First-principles data

Calculations on CdHgSeTe (Fmm2) with SOGGA yield a formation energy of -0.27 eV/atom.
Calculations on HgCu5 (P4/mmm) with PET-MAD-S 1.6 (machine-learned potential) yield a formation energy of 0.10 eV/atom.
With DFT (LDA), we obtain for Ni2ZrMgSb2 (R3m) a formation energy of -0.57 eV/atom.
With HSE06+D3(BJ), we obtain for HfZrSeO5 (Pm) (remark: doubtful: it includes the strain energy of another functional's geometry) a formation energy of -2.48 eV/atom.
With r2SCAN+SOC, we obtain for V3WTi2C6 (P-3m1) a formation energy of -0.62 eV/atom.
With DFT (LDA), we obtain for Cs3ScF6 (tricesium hexafluoroscandate) (Fm-3m) a formation energy of -3.48 eV/atom.
Calculations on Sn4AgAuPd2 (P-3m1) with DFT (LDA) (remark: doubtful: it includes the strain energy of another functional's geometry) yield a formation energy of -0.33 eV/atom.
With MACE-MPA-0 (machine-learned potential), we obtain for Mg2SnHg2Se5 (R3m) a formation energy of -0.59 eV/atom.
Calculations on Hf5Al2N3 (R-3m) with SOGGA (remark: doubtful: it includes the strain energy of another functional's geometry) yield a formation energy of -1.36 eV/atom.
Calculations on Al6RhIrNb4 (P-3m1) with MS2 (remark: doubtful: it includes the strain energy of another functional's geometry) yield a formation energy of -0.63 eV/atom.
Calculations on α-sodium cobalt oxide with DFT-PBEsol yield a formation energy of -1.40 eV/atom.
With SG4, we obtain for TiCu6Al5 (Cmmm) a formation energy of -0.20 eV/atom.
Calculations on Sn4Ag5 (I4/mmm) with SCAN+rVV10 (remark: doubtful: it includes the strain energy of another functional's geometry) yield a formation energy of 0.13 eV/atom.
With PET-OMat-S (machine-learned potential), we obtain for AlNi5Mn (P4/mmm) (remark: not the ground state) a formation energy of -0.09 eV/atom.
Calculations on WSb2 (Pa-3) with DFT-PBEsol yield a formation energy of 0.81 eV/atom.
With DFT-HSE06, we obtain for Sr2HfTiSe6 (P4mm) (remark: doubtful: it includes the strain energy of another functional's geometry) a formation energy of -1.52 eV/atom.